Calculated properties

With CHGNet 0.3.0 (machine-learned potential), we obtain for Cr1 N5 Ta2 V2 [P3m1, trigonal] (+0.5% uniaxial strain along [0001]) a total energy per atom referenced to zero strain of 0.263 meV atom⁻¹ and an applied uniaxial stress (σ > 0 for tension) of 1.725 GPa.

With rigid-ion Morse (force field), we obtain for SiGeO4 [Cmmm] (-0.75% biaxial strain in the (001) plane) a total energy per atom referenced to zero strain of 1.527 meV atom⁻¹ and an avg. in-plane stress (+ = tension) of -3.737 GPa.

Calculations on low quartz (SiO₂) (-1% biaxial strain in the (0001) plane) with non-SCC DFTB (tight binding) yield a total energy per atom referenced to zero strain of 0.597 meV atom⁻¹ and an avg. in-plane stress (+ = tension) of -0.794 GPa.

With CHGNet 0.3.0 (machine-learned potential), we obtain for C3 N1 Ti4 [R3̄m, rhombohedral] (-2% biaxial strain in the (0001) plane) a total energy per atom referenced to zero strain of 9.744 meV atom⁻¹ and an avg. in-plane stress (+ = tension) of -8.167 GPa.

Calculations on O5 W1 Zr1 [Pmn2₁, orthorhombic] (+3.6% biaxial strain in the (010) plane) with PET-OMAD-S (machine-learned potential) yield a total energy per atom referenced to zero strain of 33.94 meV atom⁻¹ and an avg. in-plane stress (+ = tension) of 8.758 GPa.

Calculations on Re1 W3 [Pm3̄n, cubic] (-1.5% biaxial strain in the (001) plane) with EAM (force field) yield a total energy per atom referenced to zero strain of 6.348 meV atom⁻¹ and an avg. in-plane stress (+ = tension) of -4.392 GPa.

Calculations on C [Fd3̄m, cubic] (+1.2% biaxial strain in the (001) plane) with PET-MAD-S 1.6 (machine-learned potential) yield a total energy per atom referenced to zero strain of 5.208 meV atom⁻¹ and an avg. in-plane stress (+ = tension) of 12.35 GPa.

With PET-OMat-S (machine-learned potential), we obtain for Hf1 O4 Sn1 [Cmmm, orthorhombic] (+1.6% biaxial strain in the (010) plane, other dimensions held) a total energy per atom referenced to zero strain of 10.32 meV atom⁻¹ and an avg. in-plane stress (+ = tension) of 7.811 GPa.

With DFT-PBE, we obtain for ordered Ga₀.₅Al₀.₅As₀.₅Sb₀.₅ [R3m, rhombohedral] (+1.6% biaxial strain in the (0001) plane) a total energy per atom referenced to zero strain of 5.182 meV atom⁻¹ and an avg. in-plane stress (+ = tension) of 1.892 GPa.

Calculations on a sheet of Ge1 S1 Se1 (+1% biaxial strain in its plane) with DFT-PBEsol yield a total energy per atom referenced to zero strain of 1.389 meV atom⁻¹ and an average in-plane stress σ2D (+ tensile, − compressive) of 0.972 N/m.

Calculations on RuCoNiSi6 [P3m1] (+1.5% biaxial strain in the (0001) plane, other dimensions held) with MACE-MPA-0 (machine-learned potential) yield a total energy per atom referenced to zero strain of 6.367 meV atom⁻¹ and an avg. in-plane stress (+ = tension) of 4.700 GPa.

With EAM (force field), we obtain for Ag1 Al1 [Pmmn, orthorhombic] (+2.4% biaxial strain in the (010) plane, other dimensions held) (remark: doubtful: it relaxed to a cell whose proportions differ from the given one's by over 8%) a total energy per atom referenced to zero strain of 11.81 meV atom⁻¹ and an avg. in-plane stress (+ = tension) of 4.179 GPa.

With SevenNet-l3i5 (machine-learned potential), we obtain for ordered Cd₀.₈Hg₀.₂Te [Imm2, orthorhombic] (+1.5% uniaxial strain along [100], other dimensions held) a total energy per atom referenced to zero strain of 1.349 meV atom⁻¹ and an applied uniaxial stress (σ > 0 for tension) of 0.778 GPa.

With DFT-PBE, we obtain for Pb3 S1 Te2 [I4/mmm, tetragonal] (-1.6% biaxial strain in the (001) plane) a total energy per atom referenced to zero strain of 6.266 meV atom⁻¹ and an avg. in-plane stress (+ = tension) of -1.969 GPa.

Calculations on ordered TaMoS₃.₅Se₀.₅ [P3m1, trigonal] (+1.5% biaxial strain in the (0001) plane, other dimensions held) with PBE+D3(BJ) yield a total energy per atom referenced to zero strain of 6.265 meV atom⁻¹ and an avg. in-plane stress (+ = tension) of 3.775 GPa.

Calculations on Pt1 Sn4 [Ccce, orthorhombic] (+1% biaxial strain in the (001) plane) with DFT-PBEsol (remark: doubtful) yield a total energy per atom referenced to zero strain of 1.417 meV atom⁻¹.

Calculations on InAl2P3 [P3m1] (-3.6% biaxial strain in the (0001) plane, other dimensions held) with GFN1-xTB (tight binding) yield a total energy per atom referenced to zero strain of 33.54 meV atom⁻¹ and an avg. in-plane stress (+ = tension) of -7.025 GPa.

Calculations on Mg1 O6 Zn5 [P3m1, trigonal] (+3% uniaxial strain along [1-100], other dimensions held) with DFT-PBEsol yield a total energy per atom referenced to zero strain of 6.418 meV atom⁻¹ and an applied uniaxial stress (σ > 0 for tension) of 5.908 GPa.

With PET-OMAD-S (machine-learned potential), we obtain for Al2 C1 N1 Zr4 [P3̄m1, trigonal] (+2.4% biaxial strain in the (0001) plane, other dimensions held) a total energy per atom referenced to zero strain of 17.22 meV atom⁻¹ and an avg. in-plane stress (+ = tension) of 6.596 GPa.

With DFT-PBE, we obtain for ordered CdS₀.₂₅Se₀.₂₅Te₀.₅ [R3m, rhombohedral] (+4.5% biaxial strain in the (0001) plane, other dimensions held) a total energy per atom referenced to zero strain of 31.78 meV atom⁻¹ and an avg. in-plane stress (+ = tension) of 3.387 GPa.

With rigid-ion Morse (force field), we obtain for ordered Sn₀.₅Ge₀.₂₅Si₀.₂₅O₂ [Cmm2, orthorhombic] (+2% biaxial strain in the (001) plane) a total energy per atom referenced to zero strain of 11.24 meV atom⁻¹ and an avg. in-plane stress (+ = tension) of 8.296 GPa.

Calculations on ordered MgSe₀.₇₅Te₀.₂₅ [P3m1, trigonal] (-0.8% uniaxial strain along [1-100]) with DFT-PBEsol yield a total energy per atom referenced to zero strain of 0.223 meV atom⁻¹ and an applied uniaxial stress (σ > 0 for tension) of -0.303 GPa.

With GFN1-xTB (tight binding), we obtain for C5 Ge1 Si2 [Cm, monoclinic] (+1% uniaxial strain along [100]) a total energy per atom referenced to zero strain of 1.445 meV atom⁻¹ and an applied uniaxial stress (σ > 0 for tension) of 4.688 GPa.

With DFT-PBE, we obtain for Mo1 O9 W2 [Cmmm, orthorhombic] (+2.4% biaxial strain in the (001) plane) a total energy per atom referenced to zero strain of 22.84 meV atom⁻¹ and an avg. in-plane stress (+ = tension) of 9.575 GPa.

With SevenNet-l3i5+D3(BJ) (machine-learned potential), we obtain for Ge2 N4 Si1 [Pm, monoclinic] (+2% biaxial strain in the (001) plane) a total energy per atom referenced to zero strain of 9.606 meV atom⁻¹ and an avg. in-plane stress (+ = tension) of 6.439 GPa.

With GFN1-xTB (tight binding), we obtain for rock-salt PbTe [Fm3̄m, cubic] (+2.4% uniaxial strain along [001], other dimensions held) a total energy per atom referenced to zero strain of 16.07 meV atom⁻¹ and an applied uniaxial stress (σ > 0 for tension) of 6.819 GPa.

With rigid-ion Morse (force field), we obtain for MgTiO3 [C2/m] (+3% biaxial strain in the (001) plane, other dimensions held) a total energy per atom referenced to zero strain of 18.50 meV atom⁻¹ and an avg. in-plane stress (+ = tension) of 8.194 GPa.

Calculations on Ge2STe [R3m] (+1.5% biaxial strain in the (10-10) plane, other dimensions held) with MACE-MPA-0 (machine-learned potential) yield a total energy per atom referenced to zero strain of 2.421 meV atom⁻¹ and an avg. in-plane stress (+ = tension) of 1.003 GPa.

With SevenNet-0+D3(BJ) (machine-learned potential), we obtain for alpha-Rh₂O₃ (+1.6% biaxial strain in the (0001) plane, other dimensions held) a total energy per atom referenced to zero strain of 8.239 meV atom⁻¹ and an avg. in-plane stress (+ = tension) of 7.242 GPa.

Calculations on ordered InAs₀.₇₅Sb₀.₂₅ [Cm, monoclinic] (-1.6% uniaxial strain along [100]) with DFT-PBEsol yield a total energy per atom referenced to zero strain of 1.895 meV atom⁻¹ and an applied uniaxial stress (σ > 0 for tension) of -1.233 GPa.

Calculations on Ag3 Cu3 Sn2 [Pm, monoclinic] (+2% uniaxial strain along [001]) with PET-MAD-S 1.6 (machine-learned potential) yield a total energy per atom referenced to zero strain of 1.260 meV atom⁻¹ and an applied uniaxial stress (σ > 0 for tension) of 1.097 GPa.

With PET-OMAD-S (machine-learned potential), we obtain for ordered In₀.₈₇₅Al₀.₁₂₅P₀.₃₇₅Sb₀.₆₂₅ [P3m1, trigonal] (+2.4% biaxial strain in the (0001) plane, other dimensions held) a total energy per atom referenced to zero strain of 11.21 meV atom⁻¹ and an avg. in-plane stress (+ = tension) of 2.376 GPa.